- a-InGaZnO (In:Ga:Zn = 4:2:3), O atom (bonded to 2 In, 1 Ga and 1 Zn; 2.95 Å from the defect) at an O vacancy holding one H (charge +1; as H on metal; the missing O was bonded to 2 In and 2 Zn; nearest metals Zn at 1.8 Å, Zn at 1.9 Å, In at 2.0 Å, In at 2.6 Å and In at 3.7 Å): r2SCAN meta-GGA (remark: such values missed their lab check; a learned potential made the glass) ¹⁷O QCC (C_Q) -2.38 MHz, EFG tensor asymmetry 0.76
- amorphous In-Ga-Zn oxide (In:Ga:Zn = 3:1:1), O atom (bonded to 2 In and 2 Zn at 1.96 to 2.23 Å), defect-free, quenched sample 2: r2SCAN meta-GGA (remark: such values missed their lab check; a learned potential made the glass) ¹⁷O QCC (C_Q) 2.99 MHz, EFG tensor asymmetry 0.63
- amorphous form of InGaZnO4, O atom (bonded to 2 In and 1 Ga; 2.53 Å from the defect) at an O vacancy holding two H (charge +2; as one H on metal and a hydroxyl; the missing O was bonded to 2 Ga and 1 Zn; nearest metals Ga at 1.8 Å, Ga at 1.9 Å, Zn at 2.5 Å, Zn at 3.9 Å and Ga at 3.9 Å): r2SCAN meta-GGA (remark: such values missed their lab check; a learned potential made the glass) ¹⁷O QCC (C_Q) 4.33 MHz, EFG tensor asymmetry 0.58
- a-InGaZnO (In:Ga:Zn = 1:4:1), O atom (bonded to 1 In and 2 Ga; 2.84 Å from the defect) at an O vacancy (charge 0; the missing O was bonded to 1 In and 2 Ga; nearest metals Ga at 1.6 Å, Ga at 1.7 Å, In at 2.0 Å, Ga at 3.0 Å and Ga at 3.3 Å): r2SCAN meta-GGA (remark: such values missed their lab check; a learned potential made the glass) ¹⁷O QCC (C_Q) 5.49 MHz, EFG tensor asymmetry 0.21